We ran HSE06 on LiCaBN2 in I-4m2 and found that its electron band mass is 0.54 m₀.
We ran r2SCAN on cyclohexasulfur (sulphur) (at p = 1.5 GPa) (remark: doubtful) and found that its electron band mass is 0.93 m₀.